With LDA, we obtain for tetragonal ordered SbOBr0.5I0.5 [P4mm] a volume of 20.4 Å³ per atom.
Calculations on monoclinic ordered Hf0.5Zr0.5SnSe4 [C2] with PET-OMat-S+D3(BJ) (machine-learned potential) yield a volume of 29.8 Å³ per atom.